DFT results

formula & space group & system & functional & remark & result \\
\hline
Sr2MgGa3Al4 & C222 & Li substituting for Ga (5-fold site), 1 in 9 & DFT-PBEsol & - & N(E) within ~0.4 eV of E$_F$ 0.299 states/eV per atom \\
Rb$_2$AcOsO$_6$ & Fm$\bar{3}$m & barium at the rubidium position (Ba$_\text{Rb}$), substitution level 1/8 & r²SCAN+SOC & - & N(E) within ~0.4 eV of E$_F$ 0.459 states/eV per atom \\
Hf$_2$Pt$_9$Zn & P4/mmm & scandium at the hafnium position (Sc$_\text{Hf}$), substitution level 1/8 & DFT (r2SCAN) & - & N(E) within ~0.4 eV of E$_F$ 0.521 states/eV per atom \\
ZrCuGeAs & P4/nmm & - & DFT-PBEsol & - & N(E) within ~0.4 eV of E$_F$ 0.227 states/eV per atom \\
BaSi2 & C2/m & Ga substituting for Si (site 2 of 2), 1 in 16 & optPBE-vdW & doubtful: the average over energy may be far from the value at the Fermi level itself, and can even change the other way & N(E) within ~0.4 eV of E$_F$ 0.385 states/eV per atom \\
AlB2-type magnesium diboride & - & nickel at the magnesium position (Ni$_\text{Mg}$), substitution level 1/8 & OFR2 & - & N(E) within ~0.4 eV of E$_F$ 0.232 states/eV per atom \\
RhPt$_2$ & I4/mmm & - & DFT (r2SCAN) & - & N(E) within ~0.4 eV of E$_F$ 1.519 states/eV per atom \\
VW$_3$Se$_8$ & Pmm2 & - & LDA+SOC & - & N(E) within ~0.4 eV of E$_F$ 0.334 states/eV per atom \\
NbCu$_2$Zn$_3$ & P4/mmm & - & r²SCAN+SOC & - & N(E) within ~0.4 eV of E$_F$ 0.347 states/eV per atom \\
Hf$_8$C$_4$N$_3$ & C2/m & titanium at the hafnium position (Ti$_\text{Hf}$) (next to 4 C and 1 N), substitution level 1/16 & DFT (r2SCAN) & - & N(E) within ~0.4 eV of E$_F$ 0.237 states/eV per atom \\
PdV$_2$S$_2$Se$_4$ & C2/m & neutral antisite palladium on the sulfur sublattice (Pd$_\text{S}$), 27-atom host supercell & SCAN+rVV10 & - & N(E) within ~0.4 eV of E$_F$ 0.324 states/eV per atom \\
IrCo$_9$ & P$\bar{6}$m2 & nickel at the cobalt position (Ni$_\text{Co}$) (site 4 of 5), 11.1% Ni substitution & AM05 & - & N(E) within ~0.4 eV of E$_F$ 1.085 states/eV per atom; electron spin polarization in an energy window around E$_F$ -38.44 %; net spin magnetic moment per cell 13.56 μB; largest local spin magnetic moment μ$_{spin}$ 1.641 μB \\
Mg$_3$Pt$_3$Al$_2$ & P6$_3$/mcm & - & hybrid DFT (HSE06) & - & N(E) within ~0.4 eV of E$_F$ 0.304 states/eV per atom \\
PuH$_3$ (plutonium trihydride) & P$\bar{3}$m1 & yttrium at the plutonium position (Y$_\text{Pu}$), substitution level 1/12 & DFT (r2SCAN) & - & N(E) within ~0.4 eV of E$_F$ 0.250 states/eV per atom; electron spin polarization in an energy window around E$_F$ 7.41 %; net spin magnetic moment per cell 4.996 μB; largest local spin magnetic moment μ$_{spin}$ 4.883 μB \\
TaWMo$_4$Al$_2$ & R$\bar{3}$m & neutral aluminum vacancy defect (Vac$_\text{Al}$), 32-atom host supercell & DFT (r2SCAN) & - & N(E) within ~0.4 eV of E$_F$ 0.595 states/eV per atom \\
YNi$_2$Ga & P6$_3$/mmc & neutral carbon at an interstitial site (C$_\text{i}$), 32-atom host supercell & DFT-PBEsol & - & N(E) within ~0.4 eV of E$_F$ 0.605 states/eV per atom \\
SnSi$_5$C$_4$Ge$_2$ & Pmm2 & - & DFT (r2SCAN) & - & N(E) within ~0.4 eV of E$_F$ 0.105 states/eV per atom \\
Ba$_8$RhAu$_4$ & R$\bar{3}$m & neutral barium vacancy defect (Vac$_\text{Ba}$) (3-fold site), 26-atom host supercell & rev-vdW-DF2 & - & N(E) within ~0.4 eV of E$_F$ 0.657 states/eV per atom \\
Ba$_2$Ga$_3$Sn & Pmm2 & neutral barium vacancy defect (Vac$_\text{Ba}$) (next to 10 Ga and 2 Sn), 24-atom host supercell & hybrid DFT (HSE06) & - & N(E) within ~0.4 eV of E$_F$ 0.325 states/eV per atom \\
TiMo$_6$Al & C2/m & - & TM & - & N(E) within ~0.4 eV of E$_F$ 0.730 states/eV per atom \\
MoPt$_2$Cu & P4/mmm & niobium at the molybdenum position (Nb$_\text{Mo}$), substitution level 1/8 & rVV10 & - & N(E) within ~0.4 eV of E$_F$ 0.599 states/eV per atom \\
Mn$_5$Si$_3$ & P6$_3$/mcm & tin at the silicon position (Sn$_\text{Si}$), substitution level 1/12 & hybrid DFT (HSE06) & - & N(E) within ~0.4 eV of E$_F$ 0.316 states/eV per atom; electron spin polarization in an energy window around E$_F$ -28.90 %; net spin magnetic moment per cell 63.01 μB; largest local spin magnetic moment μ$_{spin}$ 3.752 μB \\
Ti$_5$Ta$_3$C$_4$ & Cm & neutral tantalum vacancy defect (Vac$_\text{Ta}$) (site 1 of 3), 24-atom host supercell & DFT (r2SCAN) & - & N(E) within ~0.4 eV of E$_F$ 0.548 states/eV per atom \\
Cr$_5$MnSi$_2$ & P$\bar{4}$m2 & neutral manganese vacancy defect (Vac$_\text{Mn}$), 32-atom host supercell & vdW-DF3-opt2 & - & N(E) within ~0.4 eV of E$_F$ 0.768 states/eV per atom \\
SrLaY$_2$Co & P4/mmm & neutral antisite yttrium on the strontium sublattice (Y$_\text{Sr}$), 30-atom host supercell & DFT-PBEsol & - & N(E) within ~0.4 eV of E$_F$ 1.262 states/eV per atom \\
WIr$_7$ & Fm$\bar{3}$m & - & LAK & - & N(E) within ~0.4 eV of E$_F$ 0.647 states/eV per atom \\
Y4PSe2S & P2/m & - & r²SCAN+D3(BJ) & - & N(E) within ~0.4 eV of E$_F$ 0.358 states/eV per atom \\
Cu3Au-type VIr$_3$ & - & tungsten at the iridium position (W$_\text{Ir}$), substitution level 1/24 & hybrid DFT (HSE06) & - & N(E) within ~0.4 eV of E$_F$ 0.382 states/eV per atom \\
Ti$_4$Nb$_3$N$_7$ & C2/m & neutral nitrogen vacancy defect (Vac$_\text{N}$) (site 1 of 4), 42-atom host supercell & DFT (r2SCAN) & - & N(E) within ~0.4 eV of E$_F$ 0.407 states/eV per atom \\
LaAg$_2$Si$_2$ & I4/mmm & gallium at the silicon position (Ga$_\text{Si}$), substitution level 1/10 & r²SCAN+SOC & - & N(E) within ~0.4 eV of E$_F$ 0.274 states/eV per atom \\
Sr$_2$CuO$_3$ (distrontium cuprate) & Immm & silver at the strontium position (Ag$_\text{Sr}$), substitution level 1/10 & hybrid DFT (HSE06) & - & N(E) within ~0.4 eV of E$_F$ 0.066 states/eV per atom \\
AmSb (americium antimonide) & R$\bar{3}$m & - & DFT-PBEsol & doubtful & N(E) within ~0.4 eV of E$_F$ 2.254 states/eV per atom \\